First-principles data

ordered CaHg₀.₅Cd₀.₅S₂ [R-3m] | r2SCAN+rVV10 | mean atomic volume: 21.6 Å³ per atom